SnGe4Si (100) surface (I-4m2), H-capped slab of thickness 4.1 Å by MS1 => valence band maximum below the vacuum level 4.87 eV
VCoO4 (110) surface (Cmcm), slab thickness = 13.5 Å by DFT-PBEsol (remark: doubtful) => valence band maximum below the vacuum level 4.54 eV
RbKAuAs (Ama2), (110) surface, 12.1 Å film by DFT-r2SCAN => valence band maximum below the vacuum level 2.33 eV
GaAl3As3Sb (P3m1), (11-20) surface, 10.2 Å film by MS-PBEl => valence band maximum below the vacuum level 5.10 eV